Calculated properties

Q: What does DFT-r2SCAN give for N3 Sc2 Zr1 [P$\bar{3}$m1]?
A: The bulk modulus K is 229 GPa.